formula, theory, remark, minimum energy thermochemically required for the reaction at 0 K [eV]
gas-phase dissociative ionization e⁻ + RhCp(C2H4)(CO) → Rh(C2H4)(CO)⁺ + Cp + 2 e⁻, PBE0-D3(BJ)//ωB97X-D3(BJ), not checked against measurements; a ground state's spin is unsure, 10.81
gas-phase reaction e + PH2(SiH3) → PH(SiH3)⁺ + H + 2e with rearrangement of the fragment ion, CCSD(T)//ωB97X-D3(BJ), not checked against measurements, 11.18